Formula & Symmetry & Method & Interband ε2 (3 eV) & Interband ε2 (5 eV) \\
\hline
La4MgSn12 & No. 229 & r²SCAN & 13 & 7.0 \\